Calculated properties

[PBEsol on HSE06 geometries] AlN, S_{N}–Ga_{Al}, charge 0, spin 1/2, about Cs symmetry, nucleus: S with 3 Al at 2.21 to 2.25 Å and 1 Ga at 2.36 Å, part of the defect, 2.36 Å from the atom with the most spin (remark: the isotropic part lacks core polarization): isotropic hyperfine parameter a for ³³S = -2.18 MHz, anisotropic ³³S hyperfine parameter b (A∥ = a + 2b) = -0.09 MHz
[HSE] baddeleyite-type HfO2, v_{O}–S_{O}, charge +1, spin 1/2, on the O site with 3 Hf at a mean 2.08 Å and the O site with 3 Hf at a mean 2.08 Å, about C1 symmetry, nucleus: S with 4 Hf at 2.37 to 2.94 Å, part of the defect, 3.82 Å from the atom with the most spin (remark: the isotropic part lacks core polarization): isotropic hyperfine parameter a for ³³S = 34.7 MHz, anisotropic ³³S hyperfine parameter b (A∥ = a + 2b) = 3.00 MHz
[PBEsol on HSE06 geometries] α-quartz SiO2 (P3221), S on O's site next to a vacancy of Si, charge +1, spin 1/2, about C1 symmetry, nucleus: S with 2 O at 1.57 to 1.59 Å, part of the defect and with the most spin (remark: this charge is never the stable one; the isotropic part lacks core polarization): isotropic hyperfine parameter a for ³³S = 76.9 MHz, anisotropic ³³S hyperfine parameter b (A∥ = a + 2b) = 63.6 MHz